Calculated properties

When Hf2SnGeO8 in No. 71 is calculated with r²SCAN, the unit-cell edge length a is 6.251 Å, the cell length b is 6.658 Å and the c lattice constant is 6.710 Å.

We ran rSCAN on a neutral Hf monovacancy in dihafnium sulfide (Hf2S) in No. 194 (supercell of 24 atoms) (remark: doubtful) and found that its near-Fermi-level density of states (DOS, window half-width ≈ 0.4 eV) is 0.409 states/eV per atom.